Simulation summary

## reaction Rh(Me-amd)(CO)2* → Rh(CO)2* + Me-amd* on Si-terminated MnP-type RhSi(011) (axes b < a < c), Me-amd: N,N'-dimethylacetamidinate
harmonic transition-state theory on rev-vdW-DF2 results
remark: this method missed its lab check on barriers; no saddle, as the path falls straight to the products
log10 k_fwd (s⁻¹) at 200 °C: 12.6
log10 k_fwd (s⁻¹) at 300 °C: 12.6
log10 k_fwd (s⁻¹) at 400 °C: 12.6
log₁₀ of the surface reaction probability per collision from the gas phase at 300 °C: 0.0

## single oxygen vacancy with an added NH unit near the amorphous HfO2/amorphous InGaZn4O7 heterointerface, d_int = 0.6 Å (in a-InGaZn4O7, from interface #1)
hybrid DFT (HSE06) results
remark: one site in one model; not checked against measurements
dissociation energy into the defect plus a free NH radical (positive if bound), charge +1 conserved: 3.74 eV
dissociation energy into the defect plus a free NH radical (positive if bound), charge 0 conserved: 5.35 eV

## SiC (P63mc), Ti_Si at the C-core 90° Shockley partial in the basal plane, 4H polytype, Burgers vector 1/3⟨1-100⟩, line along ⟨11-20⟩, glide plane (0001), core structure: glide set, with the single-period reconstruction, one defect per 12.3 Å of line
dielectric-dependent r2SCAN hybrid on r2SCAN geometries results
remark: the same calculation in r2SCAN missed its lab check in Si
binding energy to the dislocation in charge state 0 (positive = attractive): 1.10 eV

## gas-phase bond fission of SF3Cl yielding SF3 + Cl
r2SCAN-D4//ωB97X-D3(BJ) results
remark: not checked against measurements
bond dissociation energy (BDE) at 0 K: 2.37 eV